With DFT (PBEsol), we obtain for a (100) thin film of YbAu2Si2 (ytterbium gold silicide) (roughly 11 Å in thickness, outermost Au sites occupied by Ag) an electron work function of 4.4 eV.
Calculations on a neutral S-on-Se antisite (site 5 of 5) in CdZn5SSe5 (Cm) (periodic cell with 36 atoms) with HSE06 hybrid DFT yield a calculated widest band gap in the vicinity of the Fermi level of 2.240 eV and a calculated energy gap between occupied and unoccupied states of 2.240 eV.
Calculations on CsLiPbSe2 (cesium lithium lead selenide) (C2/m) with PET-OMAD-S+D3(BJ) (machine-learned potential) (remark: without LO-TO splitting) yield a top zone-centre optical mode of 365 cm^-1.
Calculations on the intermetallic Ru2RhAl3(10-10) surface (P-3m1) (7.3 Å thin film) with HSE06 hybrid DFT yield a calculated VBM–CBM gap of 0.0 eV.